First-principles data

With r2SCAN meta-GGA, we obtain for GdNi4Si (space group #65) a volume of 13.4 Å³ per atom.

With DFT (PBE), we obtain for Zr2TiPb (space group Fm-3m) a volume of 21.9 Å³ per atom.